{"formula": "t-HfO2:Sc (P42/nmc) with 6.25% Sc on the cation sublattice and 1.56% charge-compensating V_O on the O sublattice", "case": "stress-free, one quasi-random Hf30Sc2O63 cell", "xc": "r²SCAN", "remark": "not checked against measurements; the tetragonal cell is distorted, and is tetragonal only on average", "⟨ε∞⟩": 4.67}
{"formula": "polar orthorhombic (Pca21) HfO2 with Mg on 3.12% of the cation sites and compensating vacancies on 1.56% of the O sites", "case": "stress-free, one quasi-random Hf31MgO63 cell", "xc": "PBEsol", "remark": "not checked against measurements", "⟨ε∞⟩": 5.06}
{"formula": "tetragonal (P42/nmc) ZrO2 with Ba on 3.12% of the cation sites and compensating vacancies on 1.56% of the O sites", "case": "clamped to the polar phase's (001) plane at -1% biaxial strain, in its own lowest orientation, one quasi-random Zr31BaO63 cell", "xc": "r2SCAN+rVV10", "remark": "not checked against measurements", "⟨ε∞⟩": 5.05}
{"formula": "tetragonal (P42/nmc) Hf0.5Zr0.5O2 doped with Sn on 6.25% of the cation sites, plus uncompensated vacancies on 3.12% of the O sites", "case": "stress-free, one quasi-random Hf15Zr15Sn2O62 cell", "xc": "LDA", "remark": "not checked against measurements", "⟨ε∞⟩": 5.57}
{"formula": "tetragonal P42/nmc Hf0.5Zr0.5O2 with Al substituting 12.5% of the cation sites and F substituting 6.25% of the anion sites", "case": "stress-free, one quasi-random Hf14Zr14Al4O60F4 cell", "xc": "PBEsol", "remark": "not checked against measurements; the tetragonal cell is distorted, and is tetragonal only on average", "⟨ε∞⟩": 4.97}
{"formula": "tetragonal (P42/nmc) ZrO2 with Mg on 3.12% of the cation sites and Ta on 6.25% of the cation sites", "case": "stress-free, one quasi-random Zr29Ta2MgO64 cell", "xc": "r2SCAN+rVV10", "remark": "not checked against measurements", "⟨ε∞⟩": 5.08}
{"formula": "t-ZrO2 (P42/nmc) with 3.12% N on the anion sites and 1.56% compensating O vacancies (per O site)", "case": "clamped to the polar phase's (001) plane at -2% biaxial strain, in its own lowest orientation, Zr32O61N2 cell", "xc": "r²SCAN", "remark": "not checked against measurements", "⟨ε∞⟩": 5.18}
{"formula": "P42/nmc HfO2 containing 3.12% uncompensated V_O per O site", "case": "clamped to the polar phase's (001) plane at 0% biaxial strain, in its own lowest orientation, Hf32O62 cell", "xc": "r2SCAN+rVV10", "remark": "not checked against measurements", "⟨ε∞⟩": 5.07}